DFT results

oxygen vacancy with 2 incorporated hydrogen atoms near the interface of amorphous SiO<sub>2</sub> on amorphous InGaZnO<sub>4</sub>, within non-crystalline InGaZnO<sub>4</sub>, 2.2 Å from interface no. 2
functional: r2SCAN
remark: one site in one model; shallow levels aren't counted; the passivant doesn't stay bonded at the defect; a nearby site is lower; a lower state of another sort isn't counted; includes a wider rearrangement of the stack
thermodynamically stable charge state for all Fermi levels in the gap of amorphous InGaZnO<sub>4</sub>: 4 e